First-principles data

DFT (r2SCAN) gives monoclinic IrSiS (P2₁) a maximum polar LO phonon wavenumber of 528 cm^-1.

r2SCAN and HSE06 predicts that orthorhombic Ba₄InIrO₈ (Cmmm) has a maximum polar LO phonon wavenumber of 671 cm^-1.